We ran transition-state theory on ωB97M-V//r2SCAN+rVV10 with a CCSD(T) cluster correction on the reaction O-SiH(NMe2)2* + N2O → O-Si(NMe2)2(OH)* + N2 (oxidant's insertion; following O-H* + SiH(NMe2)3 → O-SiH(NMe2)2* + HNMe2; the grafted Si is bonded to one O of the surface) on α-cristobalite SiO2(101) with single silanols (one OH per surface Si) at 4.9 per nm² (cell cross-section 1.63 nm² parallel to the surface) (remark: not checked against measurements) and found that its log10 of the rate constant of crossing the barrier in s⁻¹ (from the adsorbed state, 300 °C) is -6.7 and its log10 of the rate constant of crossing the barrier in s⁻¹ (from the adsorbed state, 400 °C) is -3.8. When the reaction O-H* + (O)2Zr(NMe2)2* → (O)3Zr(NMe2)* + HNMe2 (later ligand exchange; following O-H* + Zr(NMe2)4 → O-Zr(NMe2)3* + HNMe2 and then O-H* + O-Zr(NMe2)3* → (O)2Zr(NMe2)2* + HNMe2; the grafted Zr is bonded to four O of the surface) on hydroxylated monoclinic ZrO2(-111), with 4.5 bridging OH per nm² (1.33 nm² cell) is calculated with transition-state theory on ωB97M-V//r2SCAN+rVV10 (remark: r2SCAN+rVV10 missed its lab check on barriers; may be largely strain; the products lie above the transition state), the log10 of the rate constant of crossing the barrier in s⁻¹ (from an intermediate, 100 °C) is 1.9, the log10 of the rate constant of crossing the barrier in s⁻¹ (from an intermediate, 200 °C) is 4.1, the log10 of the rate constant of crossing the barrier in s⁻¹ (from an intermediate, 300 °C) is 5.6 and the log10 of the rate constant of crossing the barrier in s⁻¹ (from an intermediate, 400 °C) is 6.6. When the reaction SiCl2(g) → SiCl2* (addition to dangling bonds; the Si atom bridges the two sites) at an atom of a step's edge and the lower terrace's nearest (bare Si and bare C) on otherwise H-covered 4H-SiC(000-1) with bilayer steps (2.62 nm² cell) is calculated with transition-state theory on RPBE//r2SCAN+rVV10 (remark: r2SCAN+rVV10 missed its lab check on barriers; a barrierless path may exist), the log10 of the rate constant of crossing the barrier in s⁻¹ (from the adsorbed state, 1350 °C) is 12.6 and the log10 of the rate constant of crossing the barrier in s⁻¹ (from the adsorbed state, 1600 °C) is 12.6. When the etch step (*Si)Si(OH)3 + H2O(g) + NH3(g) → *SiH + NH3(g) + Si(OH)4(g) (H2O breaking the last Si-Si back bond, with NH3 as the proton's relay; once the site has reacted with 2 H2O) on Si(100)-(2×1) surface with every surface dimer terminated by one H per atom (simulation cell with a 1.18 nm² cross-section parallel to the surface) is calculated with transition-state theory on RPBE//r2SCAN+rVV10 (remark: r2SCAN+rVV10 missed its lab check on barriers), the log10 of the rate constant of crossing the barrier in s⁻¹ (from the adsorbed state, 25 °C) is -3.5, the log10 of the rate constant of crossing the barrier in s⁻¹ (from the adsorbed state, 250 °C) is 2.9 and the log10 of the rate constant of crossing the barrier in s⁻¹ (from the adsorbed state, 600 °C) is 6.3. When the reaction O-H* + O-Hf(C5H5)(NMe2)2* → (O)2Hf(C5H5)(NMe2)* + HNMe2 (later ligand exchange; following O-H* + HfCp(NMe2)3 → O-Hf(C5H5)(NMe2)2* + HNMe2; the grafted Hf is bonded to two O of the surface) on hydroxylated m-HfO2(-111), OH_t = 2.3 nm⁻² and OH_br = 2.3 nm⁻² (t = terminal, br = bridging) (cell cross-section 1.31 nm² parallel to the surface) is calculated with transition-state theory on rev-vdW-DF2//r2SCAN+rVV10 (remark: r2SCAN+rVV10 missed its lab check on barriers; a higher saddle may lie on the way), the log10 of the rate constant of crossing the barrier in s⁻¹ (100 °C) is 4.3, the log10 of the rate constant of crossing the barrier in s⁻¹ (200 °C) is 6.3, the log10 of the rate constant of crossing the barrier in s⁻¹ (300 °C) is 7.6 and the log10 of the rate constant of crossing the barrier in s⁻¹ (400 °C) is 8.5. We ran transition-state theory on ωB97M-V//r2SCAN+rVV10 on the reaction SiCl2(g) + Cl* → SiCl3* (insertion in a surface bond) at a surface Ge atom next to Ge on Si(001)-(2×1):Cl (cell cross-section 2.36 nm² parallel to the surface) (remark: not checked against measurements) and found that its log10 of the rate constant of crossing the barrier in s⁻¹ (from the adsorbed state, 800 °C) is 10.0. We ran transition-state theory on RPBE//r2SCAN+rVV10 on the reaction MoO2Cl* → MoO2* + Cl* (further dissociation; following MoO2Cl2 → MoO2Cl* + Cl*; the grafted Mo is bonded to three Rh of the surface) on adsorbate-free Rh(111) (cell cross-section 0.99 nm² parallel to the surface) (remark: not checked against measurements; its electronic state is in doubt; r2SCAN+rVV10's magnetism here may be an artefact) and found that its log10 of the rate constant of crossing the barrier in s⁻¹ (100 °C) is 3.7, its log10 of the rate constant of crossing the barrier in s⁻¹ (200 °C) is 5.6, its log10 of the rate constant of crossing the barrier in s⁻¹ (300 °C) is 6.8 and its log10 of the rate constant of crossing the barrier in s⁻¹ (400 °C) is 7.7. When the reaction O-H* + O-GaMe2* → (O)2GaMe* + CH4 (later ligand exchange; following O-H* + GaMe3 → O-GaMe2* + CH4; the grafted Ga is bonded to one O and one OH of the surface) on bixbyite-structure In2O3(111) surface hydroxylated with 3.4 bridge-bonded OH per nm² (cell cross-section 1.78 nm² parallel to the surface) is calculated with transition-state theory on rev-vdW-DF2//r2SCAN+rVV10 (remark: r2SCAN+rVV10 missed its lab check on barriers; a lower path may exist; may be largely strain), the log10 of the rate constant of crossing the barrier in s⁻¹ (100 °C) is -4.4, the log10 of the rate constant of crossing the barrier in s⁻¹ (200 °C) is -0.8, the log10 of the rate constant of crossing the barrier in s⁻¹ (300 °C) is 1.6 and the log10 of the rate constant of crossing the barrier in s⁻¹ (400 °C) is 3.3. We ran transition-state theory on HSE06-D3(BJ)//r2SCAN+rVV10 with a ωB97M-V cluster correction on the etch step (*Ge)2GeF2 + HF(g) + NH3(g) → (*Ge)GeF3 + *GeH + NH3(g) (HF breaking the Ge-Ge back bond, with NH3 as the proton's relay; once the site has reacted with 1 HF) on Ge(111) surface with each topmost Ge atom bonded to one H atom (computational cell spanning 1.25 nm² in the surface plane) (remark: r2SCAN+rVV10 missed its lab check on barriers) and found that its log10 of the rate constant of crossing the barrier in s⁻¹ (from the adsorbed state, 25 °C) is -12.6, its log10 of the rate constant of crossing the barrier in s⁻¹ (from the adsorbed state, 250 °C) is -2.2 and its log10 of the rate constant of crossing the barrier in s⁻¹ (from the adsorbed state, 600 °C) is 3.4. When the reaction OH* + aniline → NHPh* + H2O (surface group's replacement) on hydroxylated β-Ga2O3(010), with 5.8 terminal OH and 5.8 bridging OH per nm² (1.37 nm² cell) is calculated with transition-state theory on HSE06-D3(BJ)//r2SCAN+rVV10 (remark: not checked against measurements; a higher saddle may lie on the way; the barrier may be largely the molecule's release from another site; the products lie above the transition state), the log10 of the rate constant of crossing the barrier in s⁻¹ (from the adsorbed state, 100 °C) is 1.1, the log10 of the rate constant of crossing the barrier in s⁻¹ (from the adsorbed state, 200 °C) is 3.6, the log10 of the rate constant of crossing the barrier in s⁻¹ (from the adsorbed state, 300 °C) is 5.3 and the log10 of the rate constant of crossing the barrier in s⁻¹ (from the adsorbed state, 400 °C) is 6.4. We ran transition-state theory on rev-vdW-DF2//r2SCAN+rVV10 on the etch step (*N)2(*NH)ZrF + HF(g) + H2O(g) → (*N)2ZrF2···*NH2 + H2O(g) (HF adding across the Zr-N back bond (to *NH), with H2O as the proton's relay; Zr in place of the reacting Si atom; the site also has a dative bond to *NH) on β-Si3N4(0001) with 6.0 NH2 and 6.0 NH per nm² (1.50 nm² cell) (remark: r2SCAN+rVV10 missed its lab check on barriers) and found that its log10 of the rate constant of crossing the barrier in s⁻¹ (from the adsorbed state, 25 °C) is 7.1, its log10 of the rate constant of crossing the barrier in s⁻¹ (from the adsorbed state, 250 °C) is 9.5 and its log10 of the rate constant of crossing the barrier in s⁻¹ (from the adsorbed state, 600 °C) is 10.9. We ran transition-state theory on rev-vdW-DF2//r2SCAN+rVV10 on the reaction O-Sn(iPr)(NMe2)2* + H2O → O-Sn(iPr)(NMe2)(OH)* + HNMe2 (co-reactant's ligand exchange; following O-H* + Sn(iPr)(NMe2)3 → O-Sn(iPr)(NMe2)2* + HNMe2; the grafted Sn is bonded to two O of the surface) on a-InGaZnO4 with 6.9 OH/nm² (cell cross-section 1.16 nm² parallel to the surface) (remark: r2SCAN+rVV10 missed its lab check on barriers; one patch of a glass that a learned potential made) and found that its log10 of the rate constant of crossing the barrier in s⁻¹ (from the adsorbed state, 300 °C) is 7.9 and its log10 of the rate constant of crossing the barrier in s⁻¹ (from the adsorbed state, 400 °C) is 8.7. We ran transition-state theory on ωB97M-V//r2SCAN+rVV10 on the reaction O-H* + AlEt3 → O-AlEt2* + C2H6 (first ligand exchange) on α-phase Al2O3(0001) surface after hydroxylation, with an areal density of bridging OH of 15.3 nm⁻² (cell cross-section 1.37 nm² parallel to the surface) (remark: r2SCAN+rVV10 missed its lab check on barriers; a higher saddle may lie on the way) and found that its log10 of the rate constant of crossing the barrier in s⁻¹ (from the adsorbed state, 100 °C) is 3.2, its log10 of the rate constant of crossing the barrier in s⁻¹ (from the adsorbed state, 200 °C) is 5.2, its log10 of the rate constant of crossing the barrier in s⁻¹ (from the adsorbed state, 300 °C) is 6.5 and its log10 of the rate constant of crossing the barrier in s⁻¹ (from the adsorbed state, 400 °C) is 7.4. When the reaction H* + H* → H2(g) (recombinative desorption) at two neighbouring top atoms (In-H and Ga-H) on H-covered (0001) surface of GaN (H-covered to 0.75 monolayer, 1.05 nm² periodic surface cell) is calculated with transition-state theory on r2SCAN+rVV10 (remark: this method missed its lab check on barriers; the products lie above the transition state), the log10 of the rate constant of crossing the barrier in s⁻¹ (700 °C) is 5.3, the log10 of the rate constant of crossing the barrier in s⁻¹ (900 °C) is 6.7 and the log10 of the rate constant of crossing the barrier in s⁻¹ (1100 °C) is 7.6. When the etch step *RuOCl + *Cl → RuOCl2(g) (the Ru is an adatom, and takes Cl from the terrace) on Ru(0001) with 6.0 Cl per nm² on its terrace (1.01 nm² cell) is calculated with transition-state theory on RPBE//r2SCAN+rVV10 (remark: not checked against measurements; a higher saddle may lie on the way; the products lie above the transition state; the saddle may be that of another motion), the log10 of the rate constant of crossing the barrier in s⁻¹ (25 °C) is 8.3, the log10 of the rate constant of crossing the barrier in s⁻¹ (250 °C) is 9.9 and the log10 of the rate constant of crossing the barrier in s⁻¹ (600 °C) is 10.8. We ran transition-state theory on rev-vdW-DF2//r2SCAN+rVV10 on the reaction Mg(C5H5)2(g) + NH2* → NH(MgC5H5)* + C5H6(g) (exchange with a surface group; the two bonds swap partners) at a surface In atom on otherwise clean InN(10-10) surface (H adsorbed on a neighbouring N atom, 1.61 nm² slab cell) (remark: not checked against measurements; a higher saddle may lie on the way; a lower path may exist; the saddle covers only a later part of the step; the surface rearranged as it relaxed) and found that its log10 of the rate constant of crossing the barrier in s⁻¹ (from the start of the path, 400 °C) is -2.4, its log10 of the rate constant of crossing the barrier in s⁻¹ (from the start of the path, 550 °C) is 0.5 and its log10 of the rate constant of crossing the barrier in s⁻¹ (from the start of the path, 700 °C) is 2.5.